DFT results

- tetragonal Ag5Cu3 (100) (I4mm, no. 107), 3.9 Å film: DFT (PBEsol) work function Φ 4.61 eV
- MnP-type RhAs (100), 5.6 Å film: DFT (r2SCAN) work function Φ 5.01 eV
- tetragonal Zr3ZnIn2 (110) (P4/mmm, no. 123), 4.4 Å film: hybrid DFT (HSE06) work function Φ 3.79 eV
- U2O2Te (I4/mmm), (101) surface, 11.1 Å film: DFT (r2SCAN) (remark: doubtful) work function Φ 2.45 eV